Computed values

When the (110) surface of Rb2Se3 (Cmc21) (ending in Rb over Se and Se, from the bulk band edges) is calculated with HSE06, the electron affinity χ is 2.87 eV. When the (103) surface of AgCuAl2Se4 (I-42m) (ending in half a plane of Ag over Se, from the bulk band edges) is calculated with r²SCAN, the electron affinity χ is 4.06 eV. We ran r2SCAN+rVV10 on the (11-20) surface plane of ordered CdSe0.25S0.75 (R3m) (Cd4SeS3 termination above Cd4SeS3, from the bulk band edges) and found that its electron affinity χ is 4.87 eV. When the (111) surface plane of C12H16AgBF4N4O2 (P-4) (N (out of CN) termination above 2 H (out of CH2N), a half-occupied layer of C, HF, H, C3H3, a half-occupied layer of H and CH, from the bulk band edges) is calculated with HSE06, the electron affinity χ is 1.25 eV. We ran r2SCAN+rVV10 on the (1-10) surface plane of C7H12Li2O11S (P-1) (Li termination above O and H, from the bulk band edges) and found that its electron affinity χ is 2.49 eV. We ran r²SCAN on the (211) surface plane of Cu7LaO12 (Im-3) (O termination above O and O, from the bulk band edges) and found that its electron affinity χ is 6.83 eV. We ran HSE06 on the (010) surface plane of ordered Sr0.5Ca0.5CO3 (Pmc2_1) (O termination above C, from the bulk band edges) and found that its electron affinity χ is 1.17 eV. We ran r²SCAN on the (210) surface plane of orthorhombic Cu2BaS2 (Cu termination above Cu and Ba, from the bulk band edges) and found that its electron affinity χ is 2.36 eV. When the (010) surface plane of Ca4GeN4 (P-1) (Ca termination above Ca and N, from the bulk band edges) is calculated with HSE06 (remark: The ionisation energy lies outside the usual range, so it may be wrong), the electron affinity χ is -0.63 eV. When the (201) surface of Sr3GaP3 (Cmce) (ending in Sr over P, Sr, P, Ga, Sr, P and Sr, from the bulk band edges) is calculated with r2SCAN+rVV10, the electron affinity χ is 2.38 eV. We ran r²SCAN on the (001) surface of Rb2Zn3S4 (Ibam) (ending in half a plane of Rb over 2 S, from the bulk band edges) and found that its electron affinity χ is -0.51 eV. We ran HSE06 on the (001) surface plane of AgBa2TeO6 (I4/m) (a half-occupied layer of Ba termination above O, from the bulk band edges) and found that its electron affinity χ is 2.80 eV. When the (010) surface of MnInF3 (P-1) (ending in 2 F over Mn, from the bulk band edges) is calculated with r2SCAN+U+rVV10, the electron affinity χ is 2.83 eV. We ran HSE06 on the (100) surface plane of NbCoO4 (C2/m) (O termination above Nb, from the bulk band edges) and found that its electron affinity χ is 7.31 eV. When the (10-11) surface plane of KAsF6 (R-3) (a half-occupied layer of K termination above F, from the bulk band edges) is calculated with HSE06, the electron affinity χ is 1.29 eV. We ran HSE06 on the (101) surface plane of Ni2MgO3 (Immm) (NiO termination above MgO, from the bulk band edges) and found that its electron affinity χ is 1.20 eV. We ran HSE06 on the (001) surface plane of SbOF3 (P-1) (F termination above F and SbF, from the bulk band edges) and found that its electron affinity χ is 6.33 eV. We ran HSE06 on the (0001) surface plane of WPdBaO6 (P312) (a half-occupied layer of Ba termination above 3 O, from the bulk band edges) and found that its electron affinity χ is 1.60 eV. When the (100) surface plane of Mn2DyO5 (Pbam) (O termination above O and Dy, from the bulk band edges) is calculated with r2SCAN+U (remark: 4f levels left out), the electron affinity χ is 4.03 eV. We ran HSE06 on the (010) surface plane of pseudowollastonite-type YSiO2N (C2/c) (4 O termination above Y, a half-occupied layer of Y and 2 Si, from the bulk band edges) and found that its electron affinity χ is 0.25 eV. When the (001) surface of Ag2B2Se3S (C2) (ending in Se over B, from the bulk band edges) is calculated with HSE06, the electron affinity χ is 3.49 eV. We ran HSE06 on the (110) surface plane of Y4GeO8 (Pnma) (O termination above YO, O and 2 O, from the bulk band edges) and found that its electron affinity χ is 1.91 eV. When the (71-1) surface plane of Al4GeO8 (C2/m) (Al4GeO8 termination above Al4GeO8, from the bulk band edges) is calculated with r²SCAN, the electron affinity χ is 3.71 eV. When the (001) surface plane of Na(CH4ON2)Cl·H2O (C2) (H2Cl termination above N, from the bulk band edges) is calculated with HSE06, the electron affinity χ is 0.89 eV.